Simulation summary

- amorphous HfO2 surface with an OH density of 6.7 nm⁻², reaction O-H* + AsH3 → O-AsH2* + H2, cell footprint 1.19 nm²: r2SCAN+rVV10 (remark: one patch of a glass that a learned potential made) bond distance of the new As-O bond in the final state 1.78 Å